Within G0W0@ωB97X-D3(BJ)//ωB97X-D3(BJ), gaseous InMe2F (name: fluorodimethylindium) is found to have an ionization energy of occupied level 1, counted from the highest, degenerate levels grouped of 10.1 eV.
gaseous GaF3(NHMe2) (name: (dimethylamine)trifluorogallium) was studied in G0W0@ωB97X-D3(BJ)//ωB97X-D3(BJ), where its ionization energy of occupied level 1, counted from the highest, degenerate levels grouped equals 12.4 eV.
Within G0W0@ωB97X-D3(BJ)//ωB97X-D3(BJ), gaseous PO2F (name: fluorodioxophosphorus) is found to have an ionization energy of occupied level 1, counted from the highest, degenerate levels grouped of 13.2 eV, an ionization energy of occupied level 2, counted from the highest, degenerate levels grouped of 13.7 eV, an ionization energy of occupied level 3, counted from the highest, degenerate levels grouped of 14.6 eV, an ionization energy of occupied level 4, counted from the highest, degenerate levels grouped of 15.4 eV, an ionization energy of occupied level 5, counted from the highest, degenerate levels grouped of 15.7 eV and an ionization energy of occupied level 6, counted from the highest, degenerate levels grouped of 17.6 eV.
Within G0W0@ωB97X-D3(BJ)//ωB97X-D3(BJ), gaseous Cr(CO)4(PMe3) (name: tetracarbonyl(trimethylphosphine)chromium) (remark: not checked against measurements) is found to have an ionization energy of occupied level 1, counted from the highest, degenerate levels grouped of 7.1 eV, an ionization energy of occupied level 2, counted from the highest, degenerate levels grouped of 7.3 eV, an ionization energy of occupied level 3, counted from the highest, degenerate levels grouped of 10.1 eV, an ionization energy of occupied level 4, counted from the highest, degenerate levels grouped of 12.5 eV, an ionization energy of occupied level 5, counted from the highest, degenerate levels grouped of 13.3 eV and an ionization energy of occupied level 6, counted from the highest, degenerate levels grouped of 13.3 eV.
Within G0W0@ωB97X-D3(BJ)//ωB97X-D3(BJ), gaseous ZrCp(NMe2)2 (name: (cyclopentadienyl)bis(dimethylamido)zirconium) (remark: not checked against measurements) is found to have an ionization energy of occupied level 1, counted from the highest, degenerate levels grouped of 5.4 eV, an ionization energy of occupied level 2, counted from the highest, degenerate levels grouped of 7.8 eV, an ionization energy of occupied level 3, counted from the highest, degenerate levels grouped of 8.2 eV, an ionization energy of occupied level 4, counted from the highest, degenerate levels grouped of 8.8 eV, an ionization energy of occupied level 5, counted from the highest, degenerate levels grouped of 9.0 eV and an ionization energy of occupied level 6, counted from the highest, degenerate levels grouped of 10.7 eV.
Within G0W0@ωB97X-D3(BJ)//ωB97X-D3(BJ), gaseous Ga(NEt2)2 (name: bis(diethylamido)gallium) (remark: not checked against measurements) is found to have an ionization energy of occupied level 1, counted from the highest, degenerate levels grouped of 6.9 eV, an ionization energy of occupied level 2, counted from the highest, degenerate levels grouped of 7.8 eV, an ionization energy of occupied level 3, counted from the highest, degenerate levels grouped of 8.1 eV, an ionization energy of occupied level 4, counted from the highest, degenerate levels grouped of 8.4 eV, an ionization energy of occupied level 5, counted from the highest, degenerate levels grouped of 10.5 eV and an ionization energy of occupied level 6, counted from the highest, degenerate levels grouped of 10.9 eV.
Within G0W0@ωB97X-D3(BJ)//ωB97X-D3(BJ), gaseous SeMePh (name: methyl(phenyl)selenium) is found to have an ionization energy of occupied level 1, counted from the highest, degenerate levels grouped of 7.8 eV, an ionization energy of occupied level 2, counted from the highest, degenerate levels grouped of 9.3 eV, an ionization energy of occupied level 3, counted from the highest, degenerate levels grouped of 10.0 eV, an ionization energy of occupied level 4, counted from the highest, degenerate levels grouped of 11.0 eV, an ionization energy of occupied level 5, counted from the highest, degenerate levels grouped of 12.0 eV and an ionization energy of occupied level 6, counted from the highest, degenerate levels grouped of 12.4 eV.
Within G0W0@ωB97X-D3(BJ)//ωB97X-D3(BJ), gaseous IrCp2 (name: bis(cyclopentadienyl)iridium) (remark: not checked against measurements) is found to have an ionization energy of occupied level 1, counted from the highest, degenerate levels grouped of 4.3 eV, an ionization energy of occupied level 2, counted from the highest, degenerate levels grouped of 7.3 eV, an ionization energy of occupied level 3, counted from the highest, degenerate levels grouped of 7.7 eV, an ionization energy of occupied level 4, counted from the highest, degenerate levels grouped of 8.0 eV, an ionization energy of occupied level 5, counted from the highest, degenerate levels grouped of 8.2 eV and an ionization energy of occupied level 6, counted from the highest, degenerate levels grouped of 8.6 eV.
gaseous Ru(Me-amd)2(CO)2 (name: dicarbonylbis(N,N'-dimethylacetamidinato)ruthenium) was studied in G0W0@ωB97X-D3(BJ)//ωB97X-D3(BJ) (remark: not checked against measurements), where its ionization energy of occupied level 1, counted from the highest, degenerate levels grouped equals 7.3 eV, its ionization energy of occupied level 2, counted from the highest, degenerate levels grouped equals 8.3 eV, its ionization energy of occupied level 3, counted from the highest, degenerate levels grouped equals 9.2 eV, its ionization energy of occupied level 4, counted from the highest, degenerate levels grouped equals 9.7 eV, its ionization energy of occupied level 5, counted from the highest, degenerate levels grouped equals 10.0 eV and its ionization energy of occupied level 6, counted from the highest, degenerate levels grouped equals 10.3 eV.
gaseous RhH(CO) (name: carbonylhydridorhodium) was studied in G0W0@ωB97X-D3(BJ)//ωB97X-D3(BJ) (remark: not checked against measurements), where its ionization energy of occupied level 1, counted from the highest, degenerate levels grouped equals 7.9 eV, its ionization energy of occupied level 2, counted from the highest, degenerate levels grouped equals 8.7 eV, its ionization energy of occupied level 3, counted from the highest, degenerate levels grouped equals 9.2 eV, its ionization energy of occupied level 4, counted from the highest, degenerate levels grouped equals 9.9 eV, its ionization energy of occupied level 5, counted from the highest, degenerate levels grouped equals 12.2 eV and its ionization energy of occupied level 6, counted from the highest, degenerate levels grouped equals 15.5 eV.
gaseous Ta(SiCl3)Cl4 (name: tetrachloro(trichlorosilyl)tantalum) was studied in G0W0@ωB97X-D3(BJ)//ωB97X-D3(BJ) (remark: not checked against measurements), where its ionization energy of occupied level 1, counted from the highest, degenerate levels grouped equals 9.8 eV, its ionization energy of occupied level 2, counted from the highest, degenerate levels grouped equals 11.6 eV, its ionization energy of occupied level 3, counted from the highest, degenerate levels grouped equals 12.0 eV, its ionization energy of occupied level 4, counted from the highest, degenerate levels grouped equals 12.3 eV, its ionization energy of occupied level 5, counted from the highest, degenerate levels grouped equals 12.8 eV and its ionization energy of occupied level 6, counted from the highest, degenerate levels grouped equals 13.3 eV.
gaseous CCl4 (name: carbon tetrachloride) was studied in G0W0@ωB97X-D3(BJ)//ωB97X-D3(BJ), where its ionization energy of occupied level 1, counted from the highest, degenerate levels grouped equals 11.7 eV, its ionization energy of occupied level 2, counted from the highest, degenerate levels grouped equals 12.6 eV, its ionization energy of occupied level 3, counted from the highest, degenerate levels grouped equals 13.5 eV and its ionization energy of occupied level 4, counted from the highest, degenerate levels grouped equals 16.8 eV.
Within G0W0@ωB97X-D3(BJ)//ωB97X-D3(BJ), gaseous SeMe(vinyl) (name: methyl(vinyl)selenium) is found to have an ionization energy of occupied level 1, counted from the highest, degenerate levels grouped of 8.2 eV, an ionization energy of occupied level 2, counted from the highest, degenerate levels grouped of 11.2 eV, an ionization energy of occupied level 3, counted from the highest, degenerate levels grouped of 12.2 eV, an ionization energy of occupied level 4, counted from the highest, degenerate levels grouped of 14.3 eV, an ionization energy of occupied level 5, counted from the highest, degenerate levels grouped of 15.0 eV and an ionization energy of occupied level 6, counted from the highest, degenerate levels grouped of 15.1 eV.
gaseous AuMe(C2H4) (name: (ethylene)(methyl)gold) was studied in G0W0@ωB97X-D3(BJ)//ωB97X-D3(BJ) (remark: not checked against measurements), where its ionization energy of occupied level 1, counted from the highest, degenerate levels grouped equals 8.7 eV, its ionization energy of occupied level 2, counted from the highest, degenerate levels grouped equals 10.4 eV, its ionization energy of occupied level 3, counted from the highest, degenerate levels grouped equals 10.4 eV, its ionization energy of occupied level 4, counted from the highest, degenerate levels grouped equals 10.7 eV, its ionization energy of occupied level 5, counted from the highest, degenerate levels grouped equals 10.7 eV and its ionization energy of occupied level 6, counted from the highest, degenerate levels grouped equals 13.2 eV.
Within G0W0@ωB97X-D3(BJ)//ωB97X-D3(BJ), gaseous CuCl(PF3) (name: chloro(trifluorophosphine)copper) (remark: not checked against measurements) is found to have an ionization energy of occupied level 1, counted from the highest, degenerate levels grouped of 10.1 eV, an ionization energy of occupied level 2, counted from the highest, degenerate levels grouped of 10.5 eV, an ionization energy of occupied level 3, counted from the highest, degenerate levels grouped of 11.5 eV, an ionization energy of occupied level 4, counted from the highest, degenerate levels grouped of 11.9 eV, an ionization energy of occupied level 5, counted from the highest, degenerate levels grouped of 12.0 eV and an ionization energy of occupied level 6, counted from the highest, degenerate levels grouped of 15.1 eV.
Within G0W0@ωB97X-D3(BJ)//ωB97X-D3(BJ), gaseous VEt3(OH) (name: triethyl(hydroxo)vanadium) (remark: not checked against measurements) is found to have an ionization energy of occupied level 1, counted from the highest, degenerate levels grouped of 7.7 eV, an ionization energy of occupied level 2, counted from the highest, degenerate levels grouped of 9.2 eV, an ionization energy of occupied level 3, counted from the highest, degenerate levels grouped of 9.4 eV, an ionization energy of occupied level 4, counted from the highest, degenerate levels grouped of 9.4 eV, an ionization energy of occupied level 5, counted from the highest, degenerate levels grouped of 9.4 eV and an ionization energy of occupied level 6, counted from the highest, degenerate levels grouped of 11.7 eV.